According to SCAN, PbCsBr2I [P4/mmm, #123] (biaxial ε_∥ = +1.6%, (100) plane) has a calculated E_g^dir of 1.592 eV.

At the GW (G0W0@PBE) level, BiOF [R-3m, #166] shows a calculated E_g^dir of 4.249 eV. Measurements on BiOF (P4/nmm) find a band gap of 3.64 eV.

At the DFT (LDA) level, monoclinic In2Ge2O7 (external pressure of 10 GPa) shows a calculated E_g^dir of 2.352 eV. In experiments on In2Ge2O7 (C2/m) at ambient pressure, the band gap is 4.43 eV.

At the PBE0 level, NbLiO3 [Pm-3m, #221] shows a calculated E_g^dir of 4.659 eV. Experiment gives NbLiO3 (R3c) a smallest direct gap of 3.9 eV (single crystal, 298 K, direct transition).

At the DFT-PBE level, rutile GeO2 [P42/mnm, #136] (biaxial ε_∥ = +1%, (001) plane) shows a calculated E_g^dir of 1.540 eV. Experimentally, unstrained GeO2 (rutile, P42/mnm) has a band gap of 4.68 eV.

According to DFT (LDA), B1 CaS (external pressure of 2 GPa) has a calculated E_g^dir of 2.930 eV. Experiment gives CaS (NaCl type, Fm-3m) at ambient pressure a smallest direct gap of 5.34 eV (single crystal, 2 K, direct gap at X point).

At the HSE03 level, a sheet of Hf3SnSSe7 shows a calculated E_g^dir of 1.341 eV.

At the PBE0@PBE level, Mg7HgSe6Te2 [Amm2] shows a calculated E_g^dir of 3.000 eV.

According to PBE0@PBE, zinc-blende InP [F-43m] (+2% biaxial strain in the (001) plane, other dimensions held) has a calculated E_g^dir of 1.694 eV. As measured, InP (F-43m) has a band gap of 1.3 eV (p-type).

At the DFT-r2SCAN level, PbZnNa2O4 [C2221, #20] shows a calculated E_g^dir of 1.192 eV.

According to HSE06@PBE, ordered Ga0.5Al0.5N [P3m1, #156] has a calculated E_g^dir of 4.119 eV.

At the DFT-PBEsol level, Mg2GeSiO6 [R3, #146] shows a calculated E_g^dir of 4.734 eV.